| Compound | Symmetry | System | Theory | Remark | Result |
|---|---|---|---|---|---|
| Ge (germanium) | - | substitutional Cr | HSE06 | - | nearest-neighbour distance dNN of Cr (neighbour: Ge), charge 0 2.47 Å; displacement of Cr from the lattice site in charge state 0 0.15 Å; nearest-neighbour distance dNN of Cr (neighbour: Ge), charge -1 2.44 Å; displacement of Cr from the lattice site in charge state -1 0.04 Å |
| In-Zn-O in the amorphous phase (In:Zn at. ratio 1:3) | - | Zn atom (neighbours O at 1.84, 1.89 and 1.97 Å; nearest metal Zn at 2.80 Å; 2.35 Å from the defect) at an O vacancy (charge +2; the missing O was bonded to 2 In and 1 Zn; nearest metals In at 2.3 Å, Zn at 2.3 Å, In at 2.7 Å, Zn at 2.8 Å and Zn at 2.9 Å) | r²SCAN | such values missed their lab check; a learned potential made the glass | ⁶⁷Zn quadrupole coupling constant (C_Q) 52.9 MHz; quadrupolar asymmetry 0.45 |
| rubidium–yttrium neutral-atom pair in isolation | - | state: lowest found, energy reference: free atoms | scalar-relativistic r2SCAN | not checked against measurements | V(r = 0.7 Å) 718.7 eV; V(r = 0.8 Å) 456.3 eV; V(r = 0.9 Å) 301.7 eV; V(r = 1 Å) 203.3 eV; V(r = 1.1 Å) 139.6 eV; V(r = 1.2 Å) 96.71 eV |
| GeTe | R3m | cleavage on the (11-20) plane, polar rhombohedral structure | r²SCAN | this method missed its lab check; leaves out plastic flow and lattice trapping | Griffith K_Ic for the least tough crack-front direction 0.197 MPa m^0.5; Griffith K_Ic for the toughest crack-front direction 0.232 MPa m^0.5 |
| Ir(111) slab, initially bare, with Br surface coverage of 15.7 atoms per square nanometre | - | 0.76 nm² surface cell | r2SCAN+rVV10 | a rebuilt layer, which a real surface needn't reach; from a provisional projection | mean ICOHP per Br–Ir bond, added Br with 1 Ir neighbours -3.12 eV; mean ICOBI per Br–Ir bond, added Br with 1 Ir neighbors 0.60 |
| Ga₂O₃ in the amorphous state | - | O atom (bonded to 4 Ga; 2.51 Å from the defect) at an O vacancy holding one H (charge -1; as H on metal; the missing O was bonded to 3 Ga; nearest metals Ga at 1.7 Å, Ga at 1.9 Å, Ga at 2.3 Å, Ga at 3.4 Å and Ga at 3.6 Å) | r²SCAN | not checked against measurements; a learned potential made the glass; metals trap two of the electrons, and in HSE06 such forms are almost never as stable as charge +1; without the cell's charged background, about 0.2 eV higher per unit of positive charge; with the core hole its sign may differ | initial-state contribution to the O 1s binding energy shift from the average over O atoms in the defect-free film 0.23 eV; initial-state O 1s core-level binding energy shift relative to the same atom in the defect-free structure 0.04 eV |
| amorphous InGaZnO₄ (quenching rate = 3 K/ps) with one O atom replaced by N | - | averaged across sites | r²SCAN | a learned potential made the glass; not checked against measurements, and a related check on crystals missed; a single hole may be bound too weakly | defect correlation energy U_eff 0.25 eV |
| amorphous Si3N4 with 4.3 NH2 and 4.3 NH per nm² | - | dicarbonyl(cyclopentadienyl)(ethyl)ruthenium adsorbed on a full inhibitor layer of acetic acid (bound by AcOH + NH2* → C2H3O2* + NH3; 4.3 per nm²), less one molecule per cell,, 1.16 nm² cell | optB88-vdW//r2SCAN+rVV10 | not checked against measurements; one patch of a glass that a learned potential made; the slab has a lower form | molecular adsorption energy (negative if bound) -1.03 eV |
| TiN (100), bare | - | reaction [C4H9S]* + MoOF4 → F* + [C4H9S]MoOF3* at a full inhibitor layer of butanethiol (bound by BuSH → C4H9S* + ½ H2; 5.6 per nm²), less one molecule per cell,, 1.78 nm² supercell | rev-vdW-DF2//r2SCAN+rVV10 | not checked against measurements; the reference layer relaxed to a lower form | ΔE, separated reactants → separated products 0.32 eV |
| α-cristobalite SiO₂(101) slab bearing 4.9 single silanols (≡Si-OH) per square nanometer of surface | - | band of the umbrella of CH3 bonded to C (2 modes per cell) at the reacting site after the step O-H* + Hf(MeCp)2Me(OMe) → O-Hf(MeCp)2(OMe)* + CH4, cell area 1.6 nm² | PBEsol | not checked against measurements; the product may have lower forms | absolute IR intensity A per cell (E-field perpendicular to the surface) 0.8 km/mol |
| CH₂NC/Mo(111) adsorption system | - | - | r2SCAN+rVV10//rev-vdW-DF2 | the same calculation in rev-vdW-DF2 missed its lab check | formation energy referenced to gas-phase CH₄, NH₃ and H₂ 2.19 eV |
| the reaction Ru(cyclo[C(CH(CH3)2)CHCHC(CH2)CHCH])* → Ru* + cyclo[C(CH(CH3)2)CHCHC(CH2)CHCH]* on Ru(0001) | - | - | harmonic transition-state theory on optB88-vdW//rev-vdW-DF2 | the same calculation in rev-vdW-DF2 missed its lab check on barriers | 200 °C forward rate constant, log10(k/s⁻¹) 9.4; 300 °C forward rate constant, log10(k/s⁻¹) 10.0; 400 °C forward rate constant, log10(k/s⁻¹) 10.4; log10 of the reverse rate constant in s⁻¹ at 300 °C, per site at unit coverages 7.0 |
| fcc Cu(111) / 1 atomic plane of bcc W(110) / fcc Cu(111) junction | - | written from the bottom layer up, lattice-matched with 9:7:9 surface cells, strains up to 1.7%, close-packed rows misoriented by 7° at the lower interface and 7° at the upper, upper lead in the same crystal orientation as the lower | r²SCAN | an idealized interface | interlayer distance between W and the upper Cu 2.22 Å; d_min(W–Cu) at the top W/Cu interface 2.60 Å |
| RuAl (ruthenium aluminide) | Pm3̄m | substrate-free layer, 0.78 nm thick, parallel to the (111) plane, 9 atomic layers, Al-terminated on both sides, ordered Cl adlayer of 6.5 atoms/nm² on the top surface, T = 300 K, transport along [101̄] | PBEsol on rescaled r2SCAN geometries | not checked against measurements | width-normalised Sharvin conductance GSh/W 6.38 G₀/nm; ballistic conductance per unit area 0.639 ×10¹⁵ S/m²; conductance per unit cross section relative to bulk in the ballistic limit 0.466; bulk-normalized conductivity (CRTA, same τ as bulk) 0.284; ballistic conductance normalised by that of the bare film for the same transport direction 1.23 |
| gas-phase reaction AlCl3 + HF → AlFCl2 + HCl | - | - | r2SCAN-D4//PBE0-D3(BJ) | - | 298 K reaction enthalpy -24.6 kJ mol⁻¹ |
| isolated system of two neutral sodium atoms | - | lowest-energy spin-unrestricted solution found | scalar-relativistic r2SCAN | - | expectation value of the total spin-squared operator S² at r = 0.1 Å 2.26; expectation value of the total spin-squared operator S² at r = 0.125 Å 2.00; expectation value of the total spin-squared operator S² at r = 0.15 Å 2.01; expectation value of the total spin-squared operator S² at r = 0.2 Å 2.01; expectation value of the total spin-squared operator S² at r = 0.25 Å 2.02; expectation value of the total spin-squared operator S² at r = 0.3 Å 2.03 |